DFT results

Q: What does r²SCAN+rVV10 give for BaCsP (P4/nmm, no. 129)?
A: The E_hull (compound itself excluded from the hull) is 49 meV per atom.

Task: estimate the r²SCAN+rVV10 result for PbSrSe2 (I41/amd, no. 141).
Answer: E_hull (compound itself excluded from the hull) 7 meV per atom

Task: estimate the r²SCAN+rVV10 result for NbTlO2F2 (Amm2, no. 38) (remark: with spin-orbit coupling).
Answer: E_hull (compound itself excluded from the hull) 31 meV per atom

Q: What does r2SCAN meta-GGA give for Cu2CdTiS4 (Pc)?
A: The E_hull (compound itself excluded from the hull) is 37 meV per atom.

Q: What does HSE06 hybrid DFT give for Bi2O2S (Pnnm) (remark: with spin-orbit coupling)?
A: The E_hull (compound itself excluded from the hull) is 70 meV per atom.

Task: estimate the r²SCAN+rVV10 result for Mo3HgS6 (P6322, no. 182) (remark: with spin-orbit coupling).
Answer: E_hull (compound itself excluded from the hull) 82 meV per atom

Q: What does r2SCAN meta-GGA give for RbTaN2 (I-42d)?
A: The E_hull (compound itself excluded from the hull) is -232 meV per atom.

Task: estimate the r2SCAN meta-GGA result for Al2GaMoNb4 (I4/mcm, no. 140).
Answer: E_hull (compound itself excluded from the hull) 71 meV per atom, crystal binding energy relative to isolated atoms 5.47 eV per atom and density of states at the Fermi level 0.43 per eV per atom

Task: estimate the r2SCAN meta-GGA result for wurtzite silver bromide.
Answer: E_hull (compound itself excluded from the hull) 30 meV per atom

Q: What does r2SCAN meta-GGA give for Zr3TaO3NS4 (P21)?
A: The E_hull (compound itself excluded from the hull) is 40 meV per atom.

Task: estimate the r2SCAN meta-GGA result for Nb9TaSc10O40 (C2, no. 5).
Answer: E_hull (compound itself excluded from the hull) 35 meV per atom

Task: estimate the r²SCAN+rVV10 result for oxygen difluoride (OF2) (Aea2, no. 41).
Answer: E_hull (compound itself excluded from the hull) 88 meV per atom

Task: estimate the r²SCAN+rVV10 result for TaCs3Te2S2 (Pnma, no. 62).
Answer: E_hull (compound itself excluded from the hull) -4 meV per atom

Q: What does r²SCAN+rVV10 give for SnRb4CsP3 (P21/c, no. 14)?
A: The E_hull (compound itself excluded from the hull) is 17 meV per atom.

Task: estimate the r2SCAN meta-GGA result for potassium dithioferrate (KFeS2) (P21/c, no. 14).
Answer: E_hull (compound itself excluded from the hull) 16 meV per atom

Task: estimate the r2SCAN meta-GGA result for Sc4CaB4ON2 (P3m1, no. 156).
Answer: E_hull (compound itself excluded from the hull) 50 meV per atom and density of states at the Fermi level 0.14 per eV per atom